First-principles data

compound & symmetry & method & result \\
\hline
monoclinic Y$_{3}$Pt$_{4}$Al$_{7}$ & C2/m & r2SCAN & bulk modulus B 123 GPa \\
ScIr2Al & Fm-3m & r2SCAN & Re(ε) at 633 nm -1.6; imaginary permittivity ε″ at 633 nm 31 \\
orthorhombic Pt$_{3}$Ga$_{2}$Bi & Cmcm & r2SCAN & cell volume per atom 19 Å³ per atom \\
monoclinic Ag$_{5}$Al$_{2}$ & C2/c & r2SCAN & mean Bader charge on silver atoms -0.39 e; mean Bader charge on aluminum atoms 0.97 e \\
orthorhombic SrAu$_{2}$Zn & Pnma & r2SCAN & avg. Bader vol. (Sr) 18.6 Å3; avg. Bader vol. (Au) 26.9 Å3; avg. Bader vol. (Zn) 14.8 Å3 \\
tetragonal CeYS$_{2}$F$_{2}$ & P4mm & r2SCAN & formation energy -3.3 eV/atom \\
monoclinic Li$_{3}$Pu$_{2}$TiS$_{6}$ & C2/m & r2SCAN & mean Bader charge on lithium atoms 0.91 e; mean Bader charge on plutonium atoms 1.78 e; mean Bader charge on titanium atoms 1.73 e; mean Bader charge on sulfur atoms -1.34 e \\
monoclinic InTeF & P2$_{1}$/m & r2SCAN+rVV10 shifted to the HSE06 gap & calculated blueshift of the absorption onset from the bandgap 0.24 eV; lowest photon energy with direct absorption coefficient α$_{dir}$ ≥ 10 μm⁻¹ 2.70 eV; optical absorption coefficient for vertical transitions at a wavelength of 589 nm 2.0 per μm; theoretical maximum power conversion efficiency of a 0.5 μm thick solar cell from direct absorption 22.0 % \\